We ran MACE-MPA-0 (machine-learned potential) on BeZnSe₂ (space group R3m, no. 160) (uniaxial strain ∥ [0001]: +3%) and found that its energy relative to the unstrained cell is 6.543 meV/atom and its uniaxial stress, positive in tension is 3.362 GPa.
We ran PBEsol on CaBi (space group P6₃/mmc, no. 194) (+1.6% (0001) biaxial strain) (remark: doubtful) and found that its energy relative to the unstrained cell is 4.369 meV/atom.
We ran SevenNet-0 (machine-learned potential) on Ga₄PAs₂Sb (space group I4̄, no. 82) (uniaxial strain ∥ [110]: -2%) and found that its energy relative to the unstrained cell is 1.913 meV/atom and its uniaxial stress, positive in tension is -1.271 GPa.
We ran r2SCAN on Ag₃TaSSe₃ (space group R3m, no. 160) (-1.5% (0001) biaxial strain) and found that its energy relative to the unstrained cell is 1.139 meV/atom and its mean in-plane stress, positive in tension is -0.412 GPa.
When Ge2S3 (space group R-3) (+2% uniaxial strain along [0001]) is calculated with r2SCAN+rVV10, the energy relative to the unstrained cell is 0.336 meV/atom and the uniaxial stress, positive in tension is 0.236 GPa.
When zinc-blende AlP (space group F-43m) (+1.2% uniaxial strain along [111]) is calculated with r2SCAN, the energy relative to the unstrained cell is 1.475 meV/atom and the uniaxial stress, positive in tension is 1.924 GPa.
We ran PBEsol on K₂NaH₂F (space group Cm, no. 8) (+2.4% (001) biaxial strain) and found that its energy relative to the unstrained cell is 2.873 meV/atom and its mean in-plane stress, positive in tension is 1.005 GPa.
When 2H-SiC (space group P6₃mc, no. 186) (uniaxial strain ∥ [11̄00]: -1.2%) is calculated with GFN1-xTB (tight binding), the energy relative to the unstrained cell is 1.812 meV/atom and the uniaxial stress, positive in tension is -4.271 GPa.
We ran r2SCAN+SOC on Y₂BiO₂ (space group I4/mmm, no. 139) (uniaxial strain ∥ [100]: +3%) (remark: doubtful) and found that its energy relative to the unstrained cell is 3.482 meV/atom.
We ran mBEEF on AgAlO2 (space group Pna21) (+4.5% uniaxial strain along [001]) and found that its energy relative to the unstrained cell is 10.49 meV/atom and its uniaxial stress, positive in tension is 6.025 GPa.
We ran MACE-MPA-0 (machine-learned potential) on Ti₃In (space group I4/mmm, no. 139) (+2% axial strain along [001] at fixed cross-section) and found that its energy relative to the unstrained cell is 3.503 meV/atom and its uniaxial stress, positive in tension is 3.068 GPa.
We ran r2SCAN on Ba2WO5 (space group Pnma) (+3% uniaxial strain along [001], other dimensions held) and found that its energy relative to the unstrained cell is 6.303 meV/atom and its uniaxial stress, positive in tension is 4.096 GPa.
When CdI2-type SiS₂ (space group P3̄m1, no. 164) (+3% (0001) biaxial strain) is calculated with MACE-MPA-0+D3(BJ) (machine-learned potential), the energy relative to the unstrained cell is 26.39 meV/atom and the mean in-plane stress, positive in tension is 7.096 GPa.
When Ba2IrZnN (space group P4/mmm) (-1% uniaxial strain along [110]) is calculated with MACE-MPA-0 (machine-learned potential), the energy relative to the unstrained cell is 0.147 meV/atom and the uniaxial stress, positive in tension is -0.174 GPa.
We ran TM on ordered Si₀.₅Sn₀.₅ (space group P6̄m2, no. 187) (+2% (0001) biaxial strain) and found that its energy relative to the unstrained cell is 9.986 meV/atom and its mean in-plane stress, positive in tension is 2.790 GPa.
We ran PET-OMAD-S (machine-learned potential) on AlB2-type NbB2 (space group P6/mmm) (-0.8% biaxial strain in the (10-10) plane) and found that its energy relative to the unstrained cell is 1.877 meV/atom and its mean in-plane stress, positive in tension is -4.211 GPa.